When MoTe<sub>6</sub>O<sub>6</sub>F<sub>30</sub> (#2) is calculated with G0W0 from r2SCAN (with r2SCAN's spin-orbit coupling added), the theoretical G0W0+SOC direct band gap is 5.38 eV and the theoretical direct QP gap minus fundamental QP gap (G_0W_0, SOC included) is 0.00 eV.